Computed values

## hydrogen interstitial (H_i) in amorphous InGaZnO4, 168-atom supercell, sample 2, EF at the CBM, referenced to ½H2
HISS results
remark: a learned potential made the glass; the activation energy is too high, to judge by measurements
E_form,min + E_mig (long-range), charge +1: 0.70 eV